DFT results

AlCu2InS4 [I-4] was studied in ensemble Monte Carlo (on r2SCAN's valleys corrected by HSE06), where its transient electron drift velocity averaged over the initial 50 nm at 100 kV/cm and 600 K equals 1.48 10⁷ cm/s and its drift velocity of electrons at 600 K in an electric field of 100 kV/cm equals 1.01 10⁷ cm/s.